DFT results

| Crystal | Space group | Case | Method | Remark | Result | expt. |
|---|---|---|---|---|---|---|
| SrBi2O6 | P-31m | (0001) face | DFT-r2SCAN | perhaps lowered by a distortion | E_surf 1.49 J m-2 | - |
| spinel CdCr2S4 | Fd-3m | - | DFT-r2SCAN | - | crystallographic density Dx 4.21 g/cm3; decomposition energy (negative if stable) -38 meV atom⁻¹; atomization energy per atom 3.85 eV per atom | density = 4.23 g/cm³ (spinel, experimental density) |